First-principles data

When the Zn$_{3}$Co(1 1 2) surface in I4/mmm, tetragonal is calculated with r2SCAN+rVV10, the workfunction is 4.66 eV.
We ran DFT-HSE06 on wurtzite AlSb in P63mc and found that its theoretical band-gap energy is 1.65 eV. Experimentally, AlSb (zincblende, F-43m) has a band gap of 1.63 eV.
We ran DFT-r2SCAN on Hg$_{2}$Na in P6/mmm, hexagonal and found that its theoretical band-gap energy is 0.00 eV. As measured, it has a band gap of 0 eV (hexagonal, a metal, no gap).
When the PtGe$_{5}$As$_{2}$($\bar{1}$ 1 1) surface in P$\bar{1}$, triclinic is calculated with r2SCAN+rVV10, the surface formation energy is 1.03 J/m².